First-principles data

1. Li3SbSe2S2 in Fmm2: LDA energy of mixing from Li3SbS4 and Li3SbSe4 in the I-42m structure 1.785 meV/atom